Computed values

Q: What does rigid-ion Morse (force field) give for the (010) face of orthorhombic ordered Si0.5Ge0.5O2 [Cmmm] (thickness t = 9.2 Å)?
A: The surface energy σ is 1.95 J/m2.